Formula; Symmetry; System; Method; Remark; DOS near E_F (about ±0.4 eV) [states/eV per atom]
AlB2-type tantalum diboride; -; Y dopant on a Ta site, 4.17% Y substitution; r2SCAN-L; doubtful: the k-mesh, or the interpolation on it, may be too coarse; 0.306
ZnCuTi6; P4/mmm; -; AM05; -; 1.394